First-principles data

unpassivated germanium (100) in the p(2×2) tilted-dimer structure, surface Ge atom (bonded to 3 Ge, and to In of the adsorbate; 0.2 Å below the adsorbate-free surface's top heavy atom; one of 2 alike) beside the adsorbed product of the step InMe3 → InMe2* + Me*, coverage 0.78 per nm² / r2SCAN+rVV10 (remark: the product may have lower forms) / shortest Ge–Ge bond length 2.47 Å / max. Ge-Ge bond distance 2.51 Å / interatomic distance of the Ge-In bond (substrate to adsorbate) 2.74 Å